DFT results

Sn on B's site beside O on N's site in free-standing monolayer h-BN | HSE06 (remark: the conduction band edge is a weakly bound state; such values missed their lab check) | (0/+) defect level below the bottom of the conduction band: 6.06 eV | (-/0) defect level below the bottom of the conduction band: 0.52 eV
initially bare diamond(100), with symmetric dimers (2×1), then modified (added F: 2.0 per nm²), recoil ejection of F from the surface, kick along the outward normal to the F atom, which has 1 F-C bond to the surface and is outermost, 1.01 nm² cell at 0 K, one trajectory after a recoil of 5.804 eV | r²SCAN molecular dynamics | highest force resisting the escape of F from the surface: 4.36 eV/Å | upward displacement of the F atom at maximum force: 0.44 angstrom | zenith angle of the direction of travel as the ejected F clears the surface: 14 ° | lateral kinetic energy of the F atom as it clears the surface: 0.05 eV | kinetic energy of the substrate when F clears the surface: 0.32 eV | maximum substrate atom displacement at the moment of F escape: 0.14 angstrom
In-Ga-Zn oxide (amorphous, 2:1:2 metal atomic ratio), In atom (bonded to 5 O; 3.20 Å from the defect) at interstitial H (charge -1; as H on metal; nearest metals In at 1.8 Å, In at 2.0 Å, Zn at 2.4 Å, Zn at 2.7 Å and In at 3.2 Å) | LAK on r²SCAN geometries (remark: such values missed their lab check, which had only other elements; a learned potential made the glass; usually not the lowest form at this charge) | ¹¹⁵In NQCC (C_Q): -114 MHz
hydroxylated monoclinic ZrO2(-111), with 4.5 bridging OH per nm², C atom (bonded to 4 C) of intact adsorbed dicobalt hexacarbonyl tert-butylacetylene, coverage 0.75 per nm² | r²SCAN on r²SCAN+rVV10 geometries (remark: at best metastable, as a reacted form is lower) | Bader atomic charge q(C) in the electronic ground state: 0.14 e
clean β-Ga2O3(010) surface, surface O atom (bonded to Ga, and to Mo of the adsorbate; 1.1 Å above the adsorbate-free surface's top heavy atom) beside reacted MoO2Cl2 (split into ClMoO2 (on Ga and O) and Cl (on Ga)), coverage 0.73 per nm² | r²SCAN+rVV10 (remark: the surface is metastable, as it has a lower form; other products may be lower) | O-Ga bond distance: 1.88 angstrom | distance from surface O to the bonded Mo atom of the adsorbate: 1.80 angstrom
rutile GeO2, Rh substituting for Ge, charge 0, spin 1/2, about D2h symmetry, nucleus: O with 2 Ge at 1.86 to 1.89 Å and 1 Rh at 1.95 Å, 1.95 Å from the atom with the most spin, mean of 4 alike | HSE06 | isotropic part of the ¹⁷O hyperfine tensor: -3.27 MHz | ¹⁷O anisotropic HFCC A_aniso (A∥ = A_iso + 2A_aniso): -6.60 MHz | eQV_zz/h at the ¹⁷O nucleus: 8.22 MHz | asymmetry parameter η: 0.15 | atomic spin population (Voronoi partitioning): 0.030 electrons | Np↑ − Np↓ in the atom's PAW sphere: 0.024 electrons
C_ad on the (10-11) face of Ru, 1.5 C atoms/nm², most stable site | RPBE on rescaled rev-vdW-DF2 geometries (remark: the same calculation in rev-vdW-DF2 missed its lab check on pure metals) | C adsorption energy relative to gas-phase CH4 − 2 H2 (negative = exothermic): 0.86 eV
reaction Co(EtCp)2(g) + 5 (CH3)3CNH2(g) → Co(s) + 5 CH3C(CH2)NH2(g) + 19/2 C2H4(g) | r²SCAN+rVV10//rev-vdW-DF2 (remark: this method missed its lab check, putting depositions too far uphill) | ΔE_elec of reaction: 12.12 eV | reaction Gibbs energy at 200 °C with all gaseous species at partial pressures of 1 bar: 4.28 eV | reaction Gibbs energy at 300 °C with all gaseous species at partial pressures of 1 bar: 2.81 eV | reaction Gibbs energy at 400 °C with all gaseous species at partial pressures of 1 bar: 1.37 eV
amorphous In-Zn oxide (In:Zn = 5:1), O atom (bonded to 4 In; 3.86 Å from the defect) at two interstitial H from a split H2 (charge 0; as one H on metal and a hydroxyl; the metals nearest to either H are In at 1.8 Å, Zn at 2.3 Å, In at 2.6 Å, In at 2.8 Å and In at 3.2 Å) | r2SCAN (remark: such values missed their lab check; a learned potential made the glass) | oxygen-17 quadrupolar coupling C_Q: -1.51 MHz | electric field gradient asymmetry parameter: 0.74
gaseous Nb(O)H(OiPr), name: hydrido(isopropoxo)oxoniobium | ωB97M-V//ωB97X-D3(BJ) (remark: not checked against measurements; a ground state's spin is unsure) | adiabatic electron affinity: 1.17 eV
amorphous-phase SiO2, θ(F) = 4.1 nm⁻², etch step (*O)SiF3 + CF3(g) → *O• + SiF3(CF3)(g) (CF3• breaking the last Si-O back bond, from the Si side; once the site has reacted with 1 HF), at a site where one Si atom starts bonded to F at 1.56, F at 1.56, F at 1.57, O at 1.60 Å, 1.45 nm² cell | transition-state theory on RPBE//r²SCAN+rVV10 (remark: r2SCAN+rVV10 missed its lab check on barriers; one patch of a glass that a learned potential made; one site of one small amorphous model; semilocal DFT tends to lower or remove radicals' barriers; the surface is metastable, as it has a lower form) | log10 of the pseudo-first-order rate constant in s⁻¹ per free site, from the gas at 1 Torr and 25 °C: -44.3 | log10 of the pseudo-first-order rate constant in s⁻¹ per free site, from the gas at 1 Torr and 250 °C: -24.7 | log10 of the pseudo-first-order rate constant in s⁻¹ per free site, from the gas at 1 Torr and 600 °C: -14.0
monoclinic HfO2 [P21/c], Lu on Hf's site next to Y on Hf's site, charge -1, spin 1/2, about C1 symmetry, nucleus: Lu with 7 O at 2.16 to 2.29 Å, part of the defect, 2.24 Å from the atom with the most spin | HSE06 (remark: this charge is never the stable one; the isotropic part lacks core polarization) | ¹⁷⁵Lu hyperfine eigenvalue with the smallest magnitude: -29.0 MHz | principal ¹⁷⁵Lu hyperfine value (middle in size): -32.0 MHz | principal ¹⁷⁵Lu hyperfine value (largest in size): -34.1 MHz
o-Hf0.5Zr0.5O2(100)/a-Al2O3 heterostructure, O atom (bonded to 3 Al at 1.81 to 1.83 Å; 2.6 Å from the defect's centre; 2.3 Å into the amorphous Al2O3 from the interface) at an O vacancy (charge +2; at the interface) in a stack | HSE06 ΔSCF (remark: atoms' shifts narrowly missed their lab check; one small model of the interface; the alloy is an ordered stand-in) | defect-induced shift in the O 1s binding energy of the same atom: 0.84 eV
zinc-blende AlAs [F-43m], interstitial Si, charge +2 | HSE06 (partly with r²SCAN force constants) + T-matrix (remark: not checked against measurements; the defect's scattering is probably a little low; a charged defect's resonance can depend on the cell's size) | minimum resonant phonon-scattering frequency, sharp or broad, from the phase shifts δ(ω): 1.6 THz
In-Ga-Zn oxide (amorphous, 5:1:6 metal atomic ratio), In atom (bonded to 6 O at 2.09 to 2.35 Å), defect-free, quenched sample 5 | HSE06 on r²SCAN geometries (remark: such values missed their lab check, which had only other elements; a learned potential made the glass) | ¹¹⁵In NQCC (C_Q): -174 MHz
As2Se3 with an amorphous structure, one H2O molecule | transition-state theory on r²SCAN+rVV10 (remark: not checked against measurements; a learned potential made the glass; may hold only below about 10^3 Pa; uncertain by an order of magnitude or more; a real film may be far more permeable; in some cells one of the path's saddles is unconfirmed, so the barrier may be too low, or a lower path may be missing) | log10 of the permeability coefficient in mol/(m·s·Pa) at infinite dilution and 25 °C, median over 5 simulation cells: -20.7
clean Fe(100), recoil ejection of Fe from the surface, kick along the outward normal to the Fe atom, which has 9 Fe-Fe bonds to the surface and is outermost, 0.65 nm² cell at 0 K | r²SCAN molecular dynamics (remark: this method missed its lab check on differences between elements' cohesive energies; from the kinematics of one elastic head-on hit from behind, so not a sputtering threshold) | minimum He ion energy needed to transfer the threshold recoil energy: 22.6 eV | minimum Ne ion energy needed to transfer the threshold recoil energy: 7.23 eV | minimum Ar ion energy needed to transfer the threshold recoil energy: 5.80 eV | minimum Kr ion energy needed to transfer the threshold recoil energy: 5.88 eV | minimum Xe ion energy needed to transfer the threshold recoil energy: 6.74 eV | electron beam energy at the knock-on threshold: 128 keV
the reaction Mo(NH3)(PF3)* → Mo(NH2)(PF3)* + H* on Mo/N-terminated β-Mo2N(001) | harmonic transition-state theory on optB88-vdW//rev-vdW-DF2 (remark: the same calculation in rev-vdW-DF2 missed its lab check on barriers) | log10(k_rev/s⁻¹) at 300 °C, per site at unit coverages: -3.2
aqueous Si(OH)3-Ge(GeH3)3 + HF reaction (Si–Ge cleavage, SiGe cluster model), 3 further explicit waters, etchant at 1 mol/L, associative path | PBE0-D3(BJ)/SMD//B3LYP-D4 (remark: this method missed its lab check; ωB97M-V's barriers for Ge and SiGe are far above those from measured etch rates) | largest free energy barrier at 25 °C measured from the reactants or any preceding minimum: 50.4 kJ/mol | common logarithm of the transition-state theory (TST) rate per bond per second in 1 molar etchant at 25 °C: 4.0
Ru(CO)4 adsorbed on the Al/Ru-terminated RuAl(110) surface | rev-vdW-DF2 (remark: this method missed its lab check; a bond is so stretched that an adsorbate may be little more than its pieces; a ligand is bound by another atom than usual) | chemisorption or physisorption energy (negative if bound): -5.31 eV | formation energy relative to Ru(s), CH4(g), H2O(g) and H2(g): 3.72 eV
ferroelectric Pca2_1 ZrO2(111) film sandwiched between Ru(0001) electrodes under short-circuit conditions, 6 cation planes thick, hcp Ru strained to fit the film, abrupt single-domain model, polarization counted from cubic fluorite, polarized from bottom to top, with one O vacancy just under cation plane 6 from the bottom (by its place in the cubic fluorite), on a site that is fourfold in the bulk, one per 46 Å², neutral cell, planes counted from the interface that the polarization points away from | r²SCAN+rVV10 (remark: not checked against measurements) | average atoms-in-molecules (AIM) charge per cation in cation layer 1: 2.57 e | average atoms-in-molecules (AIM) charge per cation in cation layer 2: 2.68 e | average atoms-in-molecules (AIM) charge per cation in cation layer 3: 2.68 e | average atoms-in-molecules (AIM) charge per cation in cation layer 4: 2.68 e | average atoms-in-molecules (AIM) charge per cation in cation layer 5: 2.67 e | average atoms-in-molecules (AIM) charge per cation in cation layer 6: 2.39 e
amorphous ternary oxide containing indium and gallium in a mole ratio of 1 to 1, In atom (bonded to 6 O; 3.44 Å from the defect) at an O vacancy with one H 3.0 Å away (charge +1; as H on metal; the missing O was bonded to 2 In and 2 Ga; the metals nearest to the vacant site are In at 2.2 Å, Ga at 2.4 Å, Ga at 2.4 Å, In at 2.8 Å and Ga at 3.4 Å) | HSE06 on r²SCAN geometries (remark: such values missed their lab check, which had only other elements; a learned potential made the glass) | ¹¹⁵In NQCC (C_Q): 191 MHz
SiO2 on 4H-SiC(11-20), Si atom (bonded to 2 O at 1.62 Å and 2 C at 1.78 to 1.91 Å; 2.6 Å from the defect's centre; 0.2 Å into the amorphous SiO2 from the interface) at Si on C's site (charge 0; 2.0 Å into the 4H-SiC from the interface) in a stack | r²SCAN ΔSCF on HSE06 geometries (remark: atoms' shifts narrowly missed their lab check; one small model of the interface; the frozen core made Si's shifts 12% too large in test molecules) | defect-induced shift in the Si 2p binding energy of the same atom: 0.17 eV
S3SeZn4 [P-43m], Ga substituting for Zn, an ordered alloy | DD-RSH-CAM | nearest-neighbour Ga–S distance, charge state +1: 2.29 angstrom | off-center displacement of Ga (charge state +1): 0.03 angstrom | nearest-neighbour Ga–S distance, charge state -1: 2.48 angstrom | off-center displacement of Ga (charge state -1): 1.14 angstrom